Calculations on tetragonal Nd2MoO6 (neodymium molybdenum oxide) (space group No. 142) (temperature: 600 K) with DFT (r2SCAN) yield an ω at 50% κ_ph accumulation (100 nm grains) of 104 cm-1 and an ω at 90% κ_ph accumulation (100 nm grains) of 517 cm-1.